DFT results

Formula	Symmetry	Case	Theory	Remark	Result
Ba2Sr2Cu	#123	-	rMS-RPBEl	-	density of states within about 0.2 eV of the Fermi level 0.993 states/eV per atom
TiRuNi2	#123	-	DFT (r2SCAN)	-	density of states within about 0.2 eV of the Fermi level 1.100 states/eV per atom; mean Fermi velocity 2.504 10⁵ m/s; Drude plasma energy (mean over directions) 4.536 eV; Drude plasma energy (in the basal plane) 4.254 eV; Drude plasma energy (along c) 5.053 eV; resistivity times mean free path, ρλ (mean over directions) 8.374 10⁻¹⁶ Ω m²
Ga2AsPSe6Te2	#1	-	DFT-PBEsol	-	computed band gap 0.54 eV
V2Ni2GeSi	#99	-	PBEsol+DMFT	-	computed band gap 0.00 eV
Cd2GeSiAs3P	P1	-	DFT (r2SCAN)	-	formation energy -0.19 eV/atom
CaLa2ZrO6	R3	-	SevenNet-l3i5 (machine-learned potential)	-	volume 15.4 Å³/atom
SrSnTe2	#166	-	HSEsol	-	computed band gap 1.59 eV
Au2AsPSe8	#1	-	PET-MAD-S 1.6+D3(BJ) (machine-learned potential)	-	lowest optical phonon at the zone centre (negative if imaginary) 36.23 cm⁻¹
TaMo5	#65	-	DFT (r2SCAN)	-	volume 16.0 Å³/atom
TiMo3S4Te4	P3m1	+1% uniaxial strain along [11-20]	DFT (LDA)	-	density of states within about 0.4 eV of the Fermi level 0.321 states/eV per atom
Cu2In2Sn	#164	-	DFT-PBEsol	-	volume 19.7 Å³/atom
B3N2P	#119	+1.5% biaxial strain in the (110) plane	hybrid DFT (HSE06)	-	computed band gap 2.09 eV
Zr2VFe3	#166	-	DFT-PBEsol	-	transverse speed of sound in a polycrystal 2.723 km/s; elastic Debye temperature 378.1 K
ordered ZrS0.5Se1.5	#164	-	rVV10	-	volume 25.4 Å³/atom
NaMg2AlS4	#121	+1.2% biaxial strain in the (100) plane	PET-OMat-S (machine-learned potential)	-	energy relative to the unstrained cell 1.171 meV/atom; mean in-plane stress, positive in tension 0.665 GPa
MgSc3O	Pm-3m	+3% shear strain between [110] and [001]	DFT-PBEsol	-	density of states within about 0.2 eV of the Fermi level 0.565 states/eV per atom; energy relative to the unstrained cell 3.779 meV/atom; shear stress 2.288 GPa
Li4OI2	#139	-	hybrid DFT (HSE06)	-	computed smallest direct gap 5.742 eV
TiNb2Ir9	#164	-	DFT (LDA)	-	density of states within about 0.4 eV of the Fermi level 0.483 states/eV per atom; energy of mixing from TiIr3 and NbIr3 in the Pm-3m structure -9.621 meV/atom
cubic MnZrF6	#225	+1% biaxial strain in the (001) plane, other dimensions held	DFT (r2SCAN)	-	computed band gap 3.55 eV
MgHg4SeTe4	#160	-	PET-OMAD-S (machine-learned potential)	-	shear modulus (Hill average) 11.28 GPa; Young's modulus (Hill average) 30.99 GPa; elastic constant C11 60.44 GPa; elastic constant C12 33.99 GPa; elastic constant C13 28.88 GPa; elastic constant C33 64.01 GPa
InScCu2O2Te2	#99	at 10 GPa	DFT-PBEsol	-	volume 15.5 Å³/atom
Ba3La	#65	on the lattice of Ba3Sr	r2SCAN+SOC	-	computed band gap 0.00 eV
Sn2Nb2O7	#12	-	SOGGA11	doubtful: it includes the strain energy of another functional's geometry	formation energy -1.76 eV/atom
LaIrSb	#194	-	PET-OMat-S (machine-learned potential)	without LO-TO splitting	highest zone-center phonon frequency 191 cm-1